DFT results

When Sc3Pd2Cu(110) surface (P4/mmm, No. 123) (thickness t = 4.6 Å) is calculated with TM, the D(E) averaged from about 0.2 eV below to about 0.2 eV above E_F is 0.913 states/eV per atom.
We ran GGA-PBEsol on RhCo(10-10) surface (P-3m1, No. 164) (thickness t = 9.0 Å) and found that its D(E) averaged from about 0.2 eV below to about 0.2 eV above E_F is 1.441 states/eV per atom, its spin polarisation of the electronic states near the Fermi level is -24.50 % and its maximum spin magnetic moment on a single atom is 1.880 Bohr magnetons.
When MnFe3(0001) surface (P6_3/mmc, No. 194) (thickness t = 3.9 Å) is calculated with GGA-PBEsol (remark: doubtful), the D(E) averaged from about 0.2 eV below to about 0.2 eV above E_F is 1.349 states/eV per atom, the spin polarisation of the electronic states near the Fermi level is 23.25 % and the maximum spin magnetic moment on a single atom is 1.906 Bohr magnetons.
We ran HSE06 on a (110)-oriented slab of YAuAgIn (approximately 10 Å thick) and found that its D(E) averaged from about 0.2 eV below to about 0.2 eV above E_F is 0.419 states/eV per atom.
We ran optB86b-vdW on a (100)-oriented slab of MoB (molybdenum monoboride) (approx. thickness 8 Å, Ta instead of the outermost Mo) and found that its D(E) averaged from about 0.2 eV below to about 0.2 eV above E_F is 0.639 states/eV per atom.
When HfCo2Ga5 (I4/mmm) is calculated with r²SCAN, the D(E) averaged from about 0.2 eV below to about 0.2 eV above E_F is 0.369 states/eV per atom, the spin polarisation of the electronic states near the Fermi level is 10.27 % and the maximum spin magnetic moment on a single atom is 0.408 Bohr magnetons.
When a (100) film of Mg2Zn2Al (about 13 Å thick (on the ordered crystal's own axes)) is calculated with PBEsol+D3(BJ), the D(E) averaged from about 0.2 eV below to about 0.2 eV above E_F is 0.435 states/eV per atom.
We ran SCAN+rVV10 on a (0001)-oriented slab of Ca3Mg4Y2 (film thickness ~10 Å, plane indexed on the ordered lattice) and found that its D(E) averaged from about 0.2 eV below to about 0.2 eV above E_F is 0.999 states/eV per atom.